First-principles data

According to DFT (PBEsol), the (100) surface of In2Ga3As5 in I-4m2 (6.2 Å film) has a surface energy γ of 0.66 J/m². According to DFT (PBE), the (010) orthorhombic Si2N2O surface in Cmc2_1, no. 36 (11.0 Å thick film) (remark: doubtful: it includes the strain energy of another functional's geometry) has a surface energy γ of 2.02 J/m². According to DFT (PBE), the (111) cubic La-In compound LaIn3 surface in Pm-3m, no. 221 (8.2 Å thick film) (remark: doubtful: it includes the strain energy of another functional's geometry) has a surface energy γ of 0.73 J/m². At the WC level, the (0001) hexagonal Cu-Sn compound Cu3Sn surface in P6_3/mmc, no. 194 (4.3 Å thick film) (remark: doubtful: it includes the strain energy of another functional's geometry) shows a surface energy γ of 1.38 J/m². According to PW91, the (110) surface of In2Si2O7 in C2/m (15.6 Å film) (remark: doubtful: it includes the strain energy of another functional's geometry) has a surface energy γ of 0.83 J/m². According to PET-MAD-S 1.6 (machine-learned potential), the (111) vacancy-ordered double perovskite Cs2TeCl6 surface in Fm-3m, no. 225 (18.7 Å thick film) has a surface energy γ of 0.09 J/m². At the PET-OMat-S (machine-learned potential) level, a (100) slab of tetragonal yttrium copper germanide (YCu2Ge2) in I4/mmm, no. 139 (6.0 Å thick film) shows a surface energy γ of 1.33 J/m². According to DFT (PBE), the (110) zinc-blende BAs surface (13.5 Å thick film) has a surface energy γ of 1.46 J/m². According to DFT (PBEsol), the (010) orthorhombic NiAsP surface in Pca2_1, no. 29 (11.1 Å thick film) has a surface energy γ of 0.98 J/m². At the PBEsol+D3(BJ) level, a (100) slab of stishovite (SiO2) (8.4 Å thick film) (remark: doubtful: it includes the strain energy of another functional's geometry) shows a surface energy γ of 1.74 J/m². When SiO2 (amorphous) is measured, the mean surface energy is 0.26 J/m² (siloxane (Si-O-Si) surface). According to DFT (PBEsol), the (11-20) rhombohedral BaZrPI surface in R3m, no. 160 (6.1 Å thick film) has a surface energy γ of 0.59 J/m². At the PET-OMat-S (machine-learned potential) level, the (10-10) hexagonal Th-Ni-In compound ThNiIn surface in P-62m, no. 189 (6.3 Å thick film) shows a surface energy γ of 1.24 J/m². At the DFT (PBEsol) level, a (11-20) slab of rhombohedral aluminum gallium magnesium oxide (AlGaMgO4) in R3m, no. 160 (6.3 Å thick film) shows a surface energy γ of 0.93 J/m². At the MACE-MPA-0 (machine-learned potential) level, the (10-10) hexagonal SiC surface in P6_3/mmc, no. 194 (5.0 Å thick film) shows a surface energy γ of 1.57 J/m². In experiments on SiC (hexagonal, P63mc), the mean surface energy is 3 J/m². At the MEAM (force field) level, the (0001) hcp Fe surface in P6_3/mmc, no. 194 (3.8 Å thick film) shows a surface energy γ of 2.10 J/m². In the lab, Fe (phase not stated) shows a mean surface energy of 2.08 J/m² (at melting point). At the DFT (PBEsol) level, the (110) Heusler Ru2TiSn surface (4.4 Å thick film) shows a surface energy γ of 2.10 J/m². At the DFT (PBE) level, the (010) surface of In2GaP2As in Imm2 (8.3 Å film) shows a surface energy γ of 0.56 J/m². According to PET-MAD-S 1.6 (machine-learned potential), the (010) surface of MnP-type MoAs in Pnma (10.1 Å film) has a surface energy γ of 1.73 J/m². At the DFT (r2SCAN) level, the (100) orthorhombic Nb-Ti compound NbTi surface in Cmmm, no. 65 (9.7 Å thick film) (remark: doubtful: it includes the strain energy of another functional's geometry) shows a surface energy γ of 2.00 J/m². According to DFT (PBE), a (100) slab of rutile (TiO2) (11.5 Å thick film) (remark: doubtful: it includes the strain energy of another functional's geometry) has a surface energy γ of 0.73 J/m². Experimentally, TiO2 (rutile, P42/mnm) has a mean surface energy of 2.2 J/m² (surface enthalpy). According to DFT (PBEsol), the (100) orthorhombic Co-Pd compound Co3Pd surface in Imm2, no. 44 (5.1 Å thick film) has a surface energy γ of 2.49 J/m². According to DFT (PBEsol), the (110) tetragonal Ta-Ni compound TaNi2 surface in I4/mmm, no. 139 (6.7 Å thick film) (remark: doubtful: it includes the strain energy of another functional's geometry) has a surface energy γ of 2.68 J/m². According to SevenNet-l3i5 (machine-learned potential), the (010) monoclinic Ga5P4As surface in Cm, no. 8 (7.8 Å thick film) has a surface energy γ of 0.67 J/m². According to DFT (PBEsol), the (111) δ-TiH2 surface (10.2 Å thick film) (remark: doubtful: it includes the strain energy of another functional's geometry) has a surface energy γ of 1.59 J/m². According to DFT (PBE), a (10-10) slab of trigonal sodium lithium hydride (NaLi2H3) in P-3m1, no. 164 (13.1 Å thick film) (remark: doubtful: it includes the strain energy of another functional's geometry) has a surface energy γ of 0.62 J/m². According to DFT (PBEsol), a (10-10) slab of hexagonal zirconium nitride (ZrN) in P6_3/mmc, no. 194 (5.5 Å thick film) has a surface energy γ of 1.65 J/m². According to PET-OMat-S (machine-learned potential), the (0001) trigonal Te surface (15.9 Å thick film) has a surface energy γ of 0.37 J/m². At the DFT (PBEsol) level, a (010) slab of orthorhombic tungsten ruthenium oxide (WRuO4) in Cmmm, no. 65 (3.4 Å thick film) shows a surface energy γ of 0.92 J/m². According to PBE+U, the (100) surface of CdZn2S3 in I-4m2 (3.9 Å film) (remark: doubtful: it includes the strain energy of another functional's geometry) has a surface energy γ of 0.31 J/m². At the PET-OMat-S (machine-learned potential) level, a (100) slab of tetragonal copper arsenide (Cu2As) in P4/nmm, no. 129 (5.6 Å thick film) shows a surface energy γ of 0.84 J/m². According to PET-MAD-S 1.6 (machine-learned potential), the (110) CaF2-type PtGa2 surface (8.4 Å thick film) has a surface energy γ of 1.08 J/m². According to DFT (LDA), the (111) cubic Au-Sn compound AuSn2 surface in Fm-3m, no. 225 (3.8 Å thick film) has a surface energy γ of 0.52 J/m².